At the DFT (r2SCAN) level, orthorhombic BiPO4 [No. 63] (pressurized to 6 GPa) shows a calculated minimum vertical band gap of 4.796 eV.
According to optB88-vdW, tetragonal AgYS2 [No. 141] has an atomic volume of 22.2 A^3/atom.
At the DFT (PBEsol) level, monoclinic Ca5B3O9F [No. 8] (under uniaxial strain of +1.5% in the [010] direction) shows an ε_s of 11.7.
At the DFT (r2SCAN) level, cubic AcSCl [No. 216] (biaxial ε_∥ = -0.5%, (111) plane) shows a lowest zone-centre optic mode frequency (negative when imaginary) of 151.3 1/cm, a mean clamped-ion dielectric constant of 4.336, a static refractive index n(0) averaged over directions of 2.082 and a Δn (n_e − n_o) of -0.001.
According to DFT (PBEsol), Hf2ZrTi3N6 [C2/m] (at 6 GPa) has a mean density of states in a window of roughly ±0.4 eV centred on E_F of 0.370 states/eV per atom.
According to DFT (r2SCAN), TiVNi [I4mm] has an atomic volume of 13.3 A^3/atom.
According to hybrid DFT (HSE06), CoNi2Ga [P4/mmm] (-1% uniaxial strain along [001]) has a magnetic moment per atom of 0.72 Bohr magnetons per atom.
At the DFT (PBEsol) level, monoclinic ordered Cs1.5Rb0.5CuP [No. 6] shows an atomic volume of 30.6 A^3/atom.
According to DFT (r2SCAN), orthorhombic ordered LaCo2Si0.5Ge1.5 [No. 38] has a formation energy from the elements of -0.55 eV atom⁻¹.
At the DFT (r2SCAN) level, triclinic GaAlTeSSe [No. 1] shows a formation energy from the elements of -0.76 eV atom⁻¹.
According to revPBE0, orthorhombic Pb4SnS3TeSe [No. 44] has an atomic volume of 29.5 A^3/atom.
At the mTASK level, monoclinic Sc2GeSe4 [No. 12] shows a harmonic mean of the directional hole effective masses of 0.691 m₀.